Q: What does HSE06 ΔSCF on r2SCAN+rVV10 geometries give for an N atom (in C4H12NO3Si; bonded to 2 C and Si) of the adsorbed product of the step O-SiH2(NEt2)* + O3 → O-SiH2(NEtCHMe-OOOH)* (earlier: SiH2(NEt2)2 binds at O-H and loses NEt2 as HNEt2) on silanol-terminated SiO₂ (α-cristobalite, (101) face) with 4.9 single ≡Si–OH sites per nm² (coverage 0.61 per nm²) (remark: its lab check passed, but had no case like this; the product may have lower forms)?
A: The N 1s BE (vs. E_vac of the adsorbate-free surface, one-point calibration to experiment) is 404.45 eV.

Q: What does DFT (PBEsol) give for a random distribution of aluminum vacancies in Al1 Ni3 (No. 221) (5.8 per 100 lattice sites, or 23% of the Al sites, begun with parallel moments)?
A: The rms displacement u_rms of atoms from their lattice sites is 0.06 Å and the maximum principal strain of any cell against the equal-volume ideal crystal, uncertainty up to 2 percentage points is 1.1 %.

Task: estimate the B3LYP-D4/C-PCM with no outer waters result for the monocation [TiO(C₃H₃O₄)(H₂O)₃]⁺ in water solution (distorted octahedral, singlet, ligand bound by 2 carboxyl O, protonated at carboxyl O; ligand, in any protonation state: malonate).
Answer: harmonic wavenumber of the highest-frequency mode 3809 cm⁻¹

Task: estimate the r2SCAN+rVV10 result for the etch step (*Si)GeCl3 → *SiCl + GeCl2(g) (GeCl2 leaving; once the site has reacted with 2 Cl2) on (2×1) Si₀.₅Ge₀.₅(100) with one chlorine atom chemisorbed on each atom of the surface dimers (at the Ge that starts bonded to Cl at 2.18, Cl at 2.18, Cl at 2.20, Cl at 2.77 and Si at 2.53 Å, whose 2.18 Å bond breaks, whose 2.53 Å bond breaks, 1.22 nm² cell) (remark: includes the strain of a crowded layer; may include the relief of strain in an etched pit; one random arrangement of the alloy; other bonds change too).
Answer: new Si-Cl bond length in the product 2.06 Å

Task: estimate the DFT (PBEsol) result for Zn diffusion along the Σ11 (113)[1-10] symmetric tilt grain boundary in fcc Ir (remark: the same calculation in r2SCAN missed its lab check).
Answer: diffusion activation energy along [11̄0], including any defect formation 2.90 eV, diffusion activation energy along [332̄], including any defect formation 4.08 eV, activation energy in the easiest direction minus the bulk value -1.53 eV and Qgb,min − Q_bulk + E_seg -1.79 eV

Task: estimate the r2SCAN on HSE06 geometries result for a defect pair of Ga on the Al site and Hf on the Al site in α-Al₂O₃ (No. 167) (charge 0, spin 1/2, about C3 symmetry, nucleus: Ga with 3 O at 1.87 Å, part of the defect and with the most spin) (remark: this charge is never the stable one).
Answer: ⁶⁹Ga nuclear quadrupole coupling eQV_zz/h -4.34 MHz and Voronoi spin population of the atom 0.329 electrons

Q: What does HSE06 on r2SCAN geometries give for ZnO (space group P6_3mc) doped with 8.8×10²⁰ cm⁻³ of Ge replacing 2.08% of the Zn atoms (periodic array of neutral dopants, at the undoped r2SCAN lattice, site symmetry 3m, no spin-orbit coupling) (remark: not checked against measurements)?
A: The Fermi level relative to the conduction band minimum of the undoped host at the same electron concentration with a jellium background is 1.507 eV.

Task: estimate the rev-vdW-DF2//r2SCAN+rVV10 result for SiMe3(OMe) adsorbed on bare monoclinic ZrO2(-111) (coverage 0.75 per nm², intact) (remark: not checked against measurements; at best metastable, as a reacted form is lower in r2SCAN+rVV10).
Answer: E_ads (negative for stable adsorption) -1.09 eV

Task: estimate the harmonic transition-state theory on optB88-vdW//rev-vdW-DF2 result for the reaction Rh(cod)(Cp)* → Rh(Cp)* + cod* on Rh(211) precovered with 1.1 (Cp) per nm² (1.78 nm² cell, cod: 1,5-cyclooctadiene) (remark: the same calculation in rev-vdW-DF2 missed its lab check on clean surfaces' barriers; DFT didn't follow the whole path; may be too fast, as any rise to the separated fragments isn't counted).
Answer: log10 of the probability of reaction per impinging gas molecule at 300 °C, provided the layer does not block it 0.0

Q: What does r2SCAN+rVV10 give for the reaction Ga* + 3 F* + 2 H(Me2amd)(g) → Ga vacancy + GaF(Me2amd)2(g) + 2 HF(g) (Me2amd = N,N'-dimethylacetamidinate) at a top Ga atom (originally bonded to 6 F) on GaF3(01-12) at its sixfold site (2.01 nm² cell) (remark: this method missed its lab check on which materials etch)?
A: The ΔE_overall per atom removed is 4.19 eV.

Q: What does r2SCAN meta-GGA give for an O vacancy with added H near the interface of amorphous HfO2 on amorphous SiO2 (2.0 Å into the amorphous HfO2 from interface 1) (remark: one site in one model; the passivant doesn't stay bonded at the defect; a nearby site is lower; a lower state of another sort isn't counted; includes a wider rearrangement of the stack; the same calculation in HSE06 missed its lab check)?
A: The Fermi level above the amorphous HfO₂ VBM at which charge states +3 and +1 have equal formation energy is 1.71 eV.

Task: estimate the harmonic transition-state theory on optB88-vdW//rev-vdW-DF2 result for the reaction Mo(CH2CHCH2)Cp(CO)2* → Mo(CH2CCH2)Cp(CO)2* + H* on Mo(321) precovered with 10.8 H per nm² (1.67 nm² cell) (remark: the same calculation in rev-vdW-DF2 missed its lab check on clean surfaces' barriers; the barrier may be too low, as DFT didn't follow the whole path; may be too fast, as any rise to the separated fragments isn't counted).
Answer: log10 of the probability of reaction per impinging gas molecule at 300 °C, provided the layer does not block it 0.0

Q: What does B3LYP-D4/C-PCM give for the first activated complex formed as HF splits the cadmium–selenium bond of Cd(OH)(H₂O)₂-SeH (a cluster mimicking CdSe) in aqueous solution (3 further explicit waters, etchant at 1 mol/L, a path on which the metal first binds the new group; at this point: Cd-F forms)?
A: The Cd-Se bond distance (bond to the leaving group) is 2.591 Å, the magnitude of the imaginary frequency ν‡ is 65 cm⁻¹, the forming Cd–F bond distance is 2.743 Å and the angle of the bond being formed to the leaving-group bond is 98 degrees.

Task: estimate the PBEsol on r2SCAN+rVV10 geometries result for a slab model of the monoclinic Hf₀.₅Zr₀.₅O₂ (001) surface (P21/c, free-standing, 6 cation layers) (Hf and Zr in alternate planes, 2×1 cell, bare, doped with 1 Ba for Hf and 1 O vacancy per 53 Å² cell, dopants in the second cation layer at the face with the lower vacuum level before doping) (remark: not checked against measurements).
Answer: E_sol per Ba (rocksalt BaO → monoclinic HfO₂) 0.262 eV per Ba and doping-induced shift in the vacuum-level offset (high-E_vac side minus low-E_vac side, as assigned before doping) 0.34 eV

Q: What does LAK on r2SCAN geometries give for InGaZnO4 (R3m) with Si on 4% of the Ga sites (4.9×10²⁰ cm⁻³) (crystal with Ga and Zn in separate layers, periodic array of neutral dopants, at the undoped r2SCAN lattice, no spin-orbit coupling) (remark: the same calculation in HSE06 missed its lab check)?
A: The height of the Fermi level above the valence band top is 2.736 eV, the blue shift of the absorption edge is 0.760 eV, the m*_opt (electrons) is 0.359 m_e and the ωp (unscreened) is 1.37 eV.

Q: What does PW6B95-D3(BJ)//ωB97X-D3(BJ) give for the gas-phase reaction Ir(Me-amd)(CO)₂ + OH → Ir(CH₃NC(CH₂)NCH₃)(CO)₂ + H₂O (Me-amd: N,N'-dimethylacetamidinate) (remark: the same calculation in ωB97M-V missed its lab check on activation energies)?
A: The ΔH‡(298 K) relative to separated reactants on the doublet surface is -20.3 kJ mol⁻¹.

Q: What does TASK give for a Si dangling bond (backed by three C) with P in place of the Si near the interface of nitrided SiO2 on the polar faces of 4H-SiC (0.7 Å into the 4H-SiC from interface 1, the Si face, (0001), of 4H-SiC against nitrided SiO2) (remark: one site in one model; shallow levels aren't counted)?
A: The stable charge state at the VBM of 4H-SiC is 1 e and the q at EF = E_CBM (4H-SiC) is 0.00 e.

Task: estimate the r2SCAN meta-GGA result for Liᵢ migration in C1 Mo1 (No. 187).
Answer: q_Bader(Li) at the transition state 0.75 e, μ(Li) at the transition state 0 μ_B, relaxation volume ΔV_rel at the transition state 8.2 Å³, shortest Li-C interatomic distance at the saddle point 1.84 Å and shortest Li-Mo interatomic distance at the saddle point 2.21 Å

Q: What does ωB97M-V//ωB97X-D3(BJ) give for the gas-phase ligand exchange SiHF3 + SiH4 → SiH2F2 + SiH3F (remark: not checked against measurements)?
A: The ΔH‡(298 K) relative to separated reactants on the singlet surface is 172.7 kJ mol⁻¹.

Q: What does r2SCAN meta-GGA give for an O atom (bonded to 3 In and 1 Zn; to 3 In without the defect; 3.18 Å from the defect) at interstitial H (charge -1; as H on metal; nearest metals In at 1.9 Å, In at 2.0 Å, Zn at 2.7 Å, In at 3.2 Å and In at 3.4 Å) in amorphous In-Zn-O with In:Zn = 5:1 (remark: not checked against measurements; a learned potential made the glass; usually not the lowest form at this charge; without the cell's charged background, about 0.2 eV higher per unit of positive charge; with the core hole its sign may differ)?
A: The initial-state O 1s core-level shift (CLS) from the mean O binding energy in the defect-free film is 0.41 eV and the ΔEB(O 1s, initial state) with respect to the same site in the defect-free cell is 0.62 eV.

Task: estimate the vdW-DF2 result for BCl₃ on the bare rhenium (0001) surface (coverage 0.95 per nm², intact) (remark: at best metastable, as a reacted form is lower in r2SCAN+rVV10).
Answer: shortest adsorbate–surface Cl–Re distance 2.69 Å

Task: estimate the PBEsol on r2SCAN geometries result for interstitial Au in amorphous ZrB₂ (relaxed from the largest voids, mean over sites) (remark: not checked against measurements; a learned potential made the glass).
Answer: solution energy with respect to elemental bulk Au 0.70 eV

Task: estimate the r2SCAN ΔSCF result for an O atom (neighbours Ga at 1.83 Å (which has 4 O), Ga at 1.92 Å (5 O), In at 2.40 Å (6 O)) in amorphous 2:3:1 indium-gallium-zinc oxide (defect-free, quenched sample 4) (remark: not checked against measurements; a learned potential made the glass).
Answer: O 1s XPS binding energy shift vs. the mean over O atoms in the defect-free film -0.24 eV

Q: What does r2SCAN meta-GGA give for a defect pair of B on the Ga site and Li on the Ga site in Ga1 N1 (charge -1, C1 symmetry, local vibrational mode: the 3rd highest of 9, mostly of atoms other than the defect's B and Li, in a phonon gap) (remark: its lab check passed, but had no case like this)?
A: The harmonic isotope shift for ⁷Li → ⁶Li substitution at the defect Li site is 1.1 cm⁻¹.

Q: What does ωB97M-V/SMD//B3LYP-D4 give for the first intermediate in the aqueous cleavage of the Si-N bond of Si(NHSiH3)2(NH2)-NHSiH3 (a cluster model of silicon nitride) by HF with H3PO4 (3 further explicit waters, etchant at 1 mol/L, its parts already together, associative path; at this point: adduct)?
A: The Si–N(leaving group) Wiberg bond index is 0.67, the IAO partial charge of the central Si is 1.75 e, the q_IAO(leaving N) is -1.14 e and the Si-F Wiberg bond order (new bond) is 0.44.

Task: estimate the r2SCAN molecular dynamics result for one impact of a neutral 25 eV Xe atom on uncovered TiN(100) substrate (incident along the normal, on a line that passes 1.08 Å from N at the top and 1.12 Å from Ti 0.2 Å below the top, slab at 0 K) (remark: not checked against measurements; one trajectory, not a mean).
Answer: kinetic energy of the scattered Xe 9.99 eV, E_out/Ein for reflected Xe 40.0 %, angle of reflection θr of Xe relative to the normal 2 degrees and total scattering angle of reflected Xe with respect to the incident beam direction 178 degrees

Task: estimate the r2SCAN+rVV10 result for the 10-cation-layer free-standing (110) slab of NaCl-type AlN (Fm-3m) (2×2 cell, with 2 HF taken up on each face per 46 Å² cell) (remark: not checked against measurements).
Answer: surface stress fxx (x along the 5.70 Å cell edge, tensile > 0) -4.52 N/m, tension-positive surface stress at right angles to the cell's 5.70 Å side -0.27 N/m and shear surface stress along the 5.70 Å cell edge (absolute value) 0.00 N/m

Q: What does harmonic transition-state theory on RPBE//rev-vdW-DF2 give for the surface step Co(CH₂CHCH₂)(CO)₃(ads) → Co(CO)₃(ads) + CH₂CHCH₂(ads) on Co/Si-terminated CoSi(100) with a preadsorbed H coverage of 15.4 nm⁻² (1.56 nm² cell) (remark: an adsorbed state may be short-lived; DFT didn't follow the whole path; may be too fast, as any rise to the separated fragments isn't counted; the reactant is unbound in this method, so this means little)?
A: The log10(kf/s⁻¹) at 200 °C is 6.3, the log10(kf/s⁻¹) at 300 °C is 7.5 and the log10(kf/s⁻¹) at 400 °C is 8.5.

Task: estimate the harmonic transition-state theory on r2SCAN+rVV10//rev-vdW-DF2 result for SiH₃N(CH₃)₂* → SiH₂N(CH₃)₂* + H* on the Si-terminated CoSi₂(111) surface with 3.4 acac/nm² preadsorbed (1.49 nm² cell, acac: acetylacetonate) (remark: the same calculation in rev-vdW-DF2 missed its lab check on clean surfaces' barriers; the layer has a lower arrangement that the search missed; the surface itself rearranges; counts from the reactant's rearranged layer; the top may be too high, as its layer is in a higher form than the reactant's; may be too fast, as any rise to the separated fragments isn't counted).
Answer: log10 of the probability of reaction per impinging gas molecule at 300 °C, provided the layer does not block it -17.6

Task: estimate the rev-vdW-DF2 result for a bilayer of BiTeCl (Cl-Bi-Te from the bottom) on BiTeCl (Te-Bi-Cl from the bottom) sliding from AbC AbC to AbC BcA stacking (sites lettered from the bottom, anions in capitals) (remark: not checked against measurements).
Answer: a (fixed at the monolayer value) 4.250 Å

Q: What does ωB97M-V/SMD//B3LYP-D4 give for the aqueous cleavage of the Ti-N bond of TiF3-NHTi(OH)3 (a cluster model of the oxidised surface of a nitride of Ti) by OH⁻ (3 further explicit waters, etchant at 1 mol/L, hydrolysis) (remark: this method missed its lab check; no saddle was found, so a constrained structure stands in for it; includes the metal's uptake of water; the metal may hold too few waters; forms with a further bridge, which can be much lower, were left out)?
A: The classical barrier height for Ti–N bond rupture relative to separated reactants is -213.1 kJ mol⁻¹.

Task: estimate the HSE06 on r2SCAN geometries result for a Zn atom (bonded to 4 O; 2.92 Å from the defect) at an O vacancy holding one H (charge -1; as H on metal; the missing O was bonded to 2 Ga and 1 Zn; nearest metals Ga at 1.6 Å, Zn at 2.0 Å, Ga at 2.9 Å, Zn at 3.0 Å and Zn at 3.3 Å) in amorphous Ga-Zn-O with Ga:Zn = 1:5 (remark: such values missed their lab check; a learned potential made the glass; metals trap two of the electrons, and in HSE06 such forms are almost never as stable as charge +1).
Answer: electric quadrupole interaction constant C_Q(⁶⁷Zn) 47.4 MHz